Compound  Space group  Case  Method  Remark  Spin density integrated over the atom's Voronoi cell [electrons]  Local s-channel spin population (PAW-sphere projection) [electrons]  p-projected spin magnetization within the atom's PAW sphere [electrons]  d-projected spin magnetization within the atom's PAW sphere [electrons]
monoclinic HfO2  P2_1/c  C(O)–Ba(Hf) pair, charge +1, spin 1/2, on the O site with 3 Hf at a mean 2.08 Å, about C1 symmetry, nucleus: Hf with 7 O at 2.01 to 2.25 Å, 3.15 Å from the atom with the most spin  DFT-HSE06  this charge is never the stable one  0.014  0.001  0.001  0.012